First-principles data

Crystal  Symmetry  System  Theory  Remark  Smallest-magnitude principal value of the ²⁷Al hyperfine tensor [MHz]  ²⁷Al principal hyperfine constant A_ii (middle in magnitude) [MHz]  Aluminum-27 A-tensor principal value with the largest magnitude [MHz]
α-Al2O3  R-3c  Ge on Al's site next to a vacancy of O, charge 0, spin 1/2, about C1 symmetry, nucleus: Al with 5 O at 1.82 to 1.98 Å, 3.18 Å from the atom with the most spin  HSE  the isotropic part lacks core polarization  96.2  96.4  122